Calculated properties

When AlGaYAs3 (space group C2221) is calculated with DFT-PBEsol, the calculated band gap is 0.91 eV. We ran hybrid DFT (HSE06) on AuLa2Sr (space group P4mm) (remark: doubtful: it includes the strain energy of another functional's geometry) and found that its E_f is -0.30 eV per atom.